First-principles data

We ran r²SCANh on Cu$_{16}$AuB$_{15}$S$_{32}$ [No. 81] and found that its density is 4.33 g/cm³ and its energy above competing phases is 32 meV/atom.

When the point defect Na$_{\mathrm{Ca}}$ in CaHgO$_2$ [No. 166] is calculated with r²SCAN, against HSE06's band edges, the dopant acceptor level above the valence-band top is 0.75 eV and the defect's deepest level, from the nearer band edge is 0.75 eV.

We ran DFT-r2SCAN on the (103) surface of Zr6ON2 [Pnnm] and found that its work function is 3.16 eV.

When CsPb$_2$BiSe$_2$S$_2$ [No. 166] is calculated with r²SCAN+rVV10, the bulk modulus is 43 GPa.

We ran DFT-r2SCAN on wolframite InTaO4 [P2/c] and found that its bulk modulus is 190 GPa. Measurements on it find a bulk modulus of 179 GPa (wolframite).

When Ca$_3$ScAlSiS$_8$ [No. 14] is calculated with DFT-r2SCAN, the volume is 22.7 Å³ per atom.

We ran r²SCAN+rVV10 on InAlN2 [Pmc21] and found that its formation energy is -0.88 eV per atom.

When Ti7C6N [R-3] is calculated with DFT-r2SCAN, the bulk modulus is 270 GPa.

We ran DFT-HSE06 on weberite-type La$_3$TaO$_7$ and found that its calculated band gap is 5.09 eV. In experiments on La3TaO7 (Cmcm), the band gap is 4.6 eV (orthorhombic weberite).

We ran DFT-r2SCAN on Lu2Sc3O7 [C2/m] and found that its shear modulus is 106 GPa and its Young's modulus is 268 GPa.

We ran r²SCAN+rVV10 on K$_5$As$_4$ [No. 14] and found that its shear modulus is 7 GPa and its Young's modulus is 17 GPa.

We ran r²SCAN+rVV10 on La3ZnGaS7 [P63] and found that its density is 4.68 g/cm³, its energy above competing phases is -2 meV/atom and its cohesive energy is 5.18 eV/atom.

When the (211) surface of half-Heusler LiCdP [F-43m] is calculated with r²SCAN+rVV10, the surface energy is 0.95 J/m².

When CsRbHf4Zr4N10 [P2/m] is calculated with r²SCAN+rVV10, the formation energy is -1.75 eV per atom.

When Ti$_6$NiSb$_6$ [No. 189] is calculated with DFT-r2SCAN, the density is 6.66 g/cm³, the energy above competing phases is 40 meV/atom, the cohesive energy is 4.23 eV/atom and the states at Fermi level is 0.58 per eV per atom.

We ran DFT-HSE06 on K2Sb4O11 [C2/m] and found that its calculated band gap is 3.88 eV.